Calculated properties

In the lab, unstrained LiNbO3 (R3c) shows a band gap of 4.0 eV (approximate value). Calculations on LiNbO3 in Pna2_1 ((001) biaxial strain, ε = +2.4%) with rSCAN yield a computed E_gap of 3.18 eV.
With DFT-LDA, we obtain for LiBeSb in P63/mmc a computed E_gap of 0.98 eV.
With HSEsol, we obtain for SnGe2Te3 in P-3m1 ((0001) biaxial strain, ε = +2%) a computed E_gap of 0.20 eV.
In the lab, unstrained CuCl (F-43m) shows a band gap of 3.4 eV (0 K). Calculations on wurtzite CuCl (-1% uniaxial strain parallel to [1-100]) with PW91 yield a computed E_gap of 0.59 eV.